DFT results

Ir2VGa in P4/mmm
functional: DFT-r2SCAN
11 component of the elastic stiffness tensor in Voigt notation: 487 GPa
12 component of the elastic stiffness tensor in Voigt notation: 105 GPa
13 component of the elastic stiffness tensor in Voigt notation: 200 GPa
33 component of the elastic stiffness tensor in Voigt notation: 364 GPa
44 component of the elastic stiffness tensor in Voigt notation: 131 GPa
66 component of the elastic stiffness tensor in Voigt notation: 95.7 GPa

CrV(P2O7)2 in P1
functional: r2SCAN+U
mean atomic volume: 12.6 Å3/atom

rock-salt SeSr
functional: r2SCAN + SOC
Δ_SO: 0.40 eV
VB spin splitting: 0.00 meV
valence-band spin-splitting constant: 0.00 eV Å
conduction band spin-splitting energy: 0.00 meV
linear spin-splitting coefficient of the conduction band: 0.00 eV Å

GaGeRh2Y in No. 107
functional: DFT-r2SCAN
average atomic basin volume of yttrium from Bader analysis: 15.7 Å^3
average atomic basin volume of rhodium from Bader analysis: 19.6 Å^3
average atomic basin volume of gallium from Bader analysis: 15.4 Å^3
average atomic basin volume of germanium from Bader analysis: 17.3 Å^3